DFT results

At the HSE06 level, BiGeTe3 [P-31m] shows a calculated least direct gap of 0.76 eV.